When the V3Cr3Ga2 (10-11) surface in R32, #155 (terminated by half a layer of Cr, with VCrGa beneath) is calculated with DFT-r2SCAN, the tensile surface stress averaged over directions is 1.0 N/m.
When the Eu2Rh5B4 (001) surface in Fmmm, #69 (terminated by half a layer of Rh, with Eu beneath) is calculated with DFT-r2SCAN, the tensile surface stress averaged over directions is 2.4 N/m.
When the ReAl6 (110) surface in Cmcm, #63 (Al-terminated, with 2 Al beneath) is calculated with DFT-r2SCAN, the tensile surface stress averaged over directions is 0.3 N/m.
We ran DFT-r2SCAN on the CoCr2Se4 (100) surface in C2/m, #12 (terminated by half a layer of Co, with Se beneath) and found that its tensile surface stress averaged over directions is 0.0 N/m.
When the (110) surface of YPd2In in Fm-3m (ending in YPd2In over YPd2In) is calculated with DFT-r2SCAN, the tensile surface stress averaged over directions is 2.0 N/m.
When the ordered Ag2Te0.5S2.5 (110) surface in I4/m, #87 (Ag-terminated, with S, S, Ag and TeS beneath) is calculated with DFT-r2SCAN, the tensile surface stress averaged over directions is 0.9 N/m.
We ran r²SCAN+rVV10 on the Pb2PdBr6 (001) surface in P2_1/c, #14 (Br-terminated, with Br and Pb beneath) and found that its tensile surface stress averaged over directions is 0.4 N/m.
We ran DFT-r2SCAN on the NbV2O7 (100) surface in Pa-3, #205 (O-terminated, with V beneath) and found that its tensile surface stress averaged over directions is 0.7 N/m.
We ran r²SCAN+rVV10 on the (010) surface of Y6OsI10 in P-1 (ending in I over I and YI) and found that its tensile surface stress averaged over directions is 0.0 N/m.
When the (102) surface of Cu2InAlS4 in I-42m (ending in S over Cu2InAlS2) is calculated with DFT-r2SCAN, the tensile surface stress averaged over directions is 0.2 N/m.
When the Mo4O11 (100) surface in Pnma, #62 (terminated by half a layer of O, with MoO beneath) is calculated with DFT-r2SCAN, the tensile surface stress averaged over directions is -1.3 N/m.
When the AuCu3-type ScIn3 (111) surface (ScIn3-terminated, with ScIn3 beneath) is calculated with DFT-r2SCAN, the tensile surface stress averaged over directions is 2.5 N/m.
We ran r²SCAN+rVV10 on the Bi3SbS6 (10-1) surface in P2_1/m, #11 (S-terminated, with Bi beneath) and found that its tensile surface stress averaged over directions is 0.0 N/m.
When the Nd2TeS2 (10-10) surface in P-3m1, #164 (terminated by half a layer of Te, with NdS beneath) is calculated with r²SCAN+rVV10 (remark: 4f levels left out), the tensile surface stress averaged over directions is 0.4 N/m.
When the Ag5Pb2O6 (0001) surface in P-31m, #162 (terminated by half a layer of Pb, with 3 O beneath) is calculated with DFT-r2SCAN, the tensile surface stress averaged over directions is 1.0 N/m.
When the AuIn4S3 (001) surface in Pmmn, #59 (terminated by 2 S, with 2 In beneath) is calculated with r²SCAN+rVV10, the tensile surface stress averaged over directions is 1.2 N/m.